Within SOGGA, the (100) surface of ZnBeGe2As4 (I-4, tetragonal) (d_slab = 13.8 Å) is found to have an ionization energy of 5.00 eV.